Calculated properties

Al(N(CH3)2)2[CH3C(NCH3)2] surface species on the Al/Rh-terminated (110) facet of RhAl, Me-amd: N,N'-dimethylacetamidinate
functional: RPBE//rev-vdW-DF2
remark: the same calculation in rev-vdW-DF2 missed its lab check
E_ads (negative if bound): -0.14 eV
E_form using solid Al and CH4, NH3 and H2 gases as references: 8.59 eV